First-principles data

| formula | symmetry | system | theory | remark | result |
|---|---|---|---|---|---|
| CoFe2Ir5 | I4/mmm, No. 139 | - | r²SCAN | - | quadrupole asymmetry parameter for iron 0.09 |
| O8P2W | C2/m, No. 12 | interstitial Cu | r2SCAN+rVV10 with HSE06 band edges | further charges may be stable | (3+/2+) triple donor level above the valence band 0.33 eV; (3+/2+) triple donor level below the conduction band 3.26 eV |
| tetragonal CuGaS2 (110) with a tetragonal Si3Ge (112) [diamond structure (110)] overlayer | - | - | r2SCAN+rVV10 with HSE06 band edges | not checked against measurements | conduction band offset ΔE_c (positive if lower in CuGaS2) -0.26 eV |
| AlAu6Y2 | P-3m1, No. 164 | - | r²SCAN | - | main component V_zz of the EFG tensor at Au -4.95 ×10²¹ V/m²; quadrupole asymmetry parameter for gold 0.83; Au NQCC (absolute value) 65.5 MHz; highest NQR transition frequency for Au 36.3 MHz |
| Ni12TiZn3 | P4/mmm, No. 123 | - | r2SCAN+SOC | - | magnetocrystalline anisotropy constant -0.16 MJ/m³; MCA energy -0.016 meV per magnetic atom |
| rock-salt BaO | Fm-3m | interstitial Ba | r2SCAN with HSE06 band edges | further charges may be stable | (2+/+) double donor level above the valence band 3.32 eV; (2+/+) double donor level below the conduction band 0.01 eV |
| AlO9V3 | C2/c, No. 15 | antisite vanadium on the Al sublattice, under the most favorable growth conditions for the defect | r2SCAN with HSE06 band edges | further charges may be stable | formation energy (E_F = E_g/2) -0.52 eV |
| C12H21N2NaS | P-1, No. 2 | hole transport | HSE06+SOC | The holes are so heavy that they may hop rather than move in bands, which the calculation assumes | maximum PF/τ at room temperature 3.0 ×10¹⁰ W/(m K² s); maximum PF/τ at 600 K 2.1 ×10¹⁰ W/(m K² s); maximum PF/τ at 900 K 2.0 ×10¹⁰ W/(m K² s) |
| cubic TbHg (111) grown on 6H SiC (0001)B | - | - | r2SCAN+rVV10 | - | shortest nearest-neighbor distance across the interface 2.38 Å; interfacial dipole -1.76 eV |
| Bi4Se7Si | P-3m1, No. 164 | - | HSE06+SOC | - | intrinsic electrical conductivity in the c direction divided by the relaxation time at room temperature 0.0045 ×10¹⁸ per Ω m s; intrinsic electrical conductivity in the c direction divided by the relaxation time at 600 K 0.12 ×10¹⁸ per Ω m s; intrinsic electrical conductivity in the c direction divided by the relaxation time at 900 K 0.33 ×10¹⁸ per Ω m s |
| WTe2 on PbI2 | - | - | HSE06 with a spin-orbit shift | - | theoretical bandgap of PbI2 2.450 eV; theoretical bandgap of WTe2 1.139 eV |
| Sr4Nb2O9 | P63/m | Cl on O's site, site 12i at 0.08 0.35 0.6, in the growth that favours it most | r2SCAN with HSE06 band edges | - | formation energy (E_F = E_g/2) 0.22 eV |